Simulation summary

r2SCAN+U predicts that the (201) facet of Mn3Ni2Mg3O8 (space group C222, no. 21) has a surface energy of 1.83 J/m2.

r2SCAN meta-GGA predicts that the (111) surface of Ba7Tc8O24 (space group Pm-3m) has a surface energy of 1.37 J/m2.

r2SCAN+rVV10 predicts that the (021) facet of Th2LaSb3Te (space group Cc, no. 9) (remark: may be polar) has a surface energy of 1.09 J/m2.

r2SCAN meta-GGA predicts that the (100) facet of Nb2MnNiCa2Sr2O12 (space group Cc, no. 9) has a surface energy of 1.25 J/m2.